Simulation summary

| Crystal | System | Theory | Wiberg bond order from Ge to F | Lowest Wiberg bond order from Ge to hydroxide | Highest Wiberg bond order from Ge to hydroxide |
|---|---|---|---|---|---|
| [GeF(OH)4]⁻ anion in water | TBP geometry, singlet | ωB97M-V/SMD//B3LYP-D4 with no outer waters | 0.47 | 0.59 | 0.70 |